First-principles data

C in 4 nm of Ga17In19N36
functional: drift-diffusion with HSE06 capture coefficients and radiative matrix elements, and fixed Auger coefficients
IQE at J = 1000 A/cm²: 18.6 %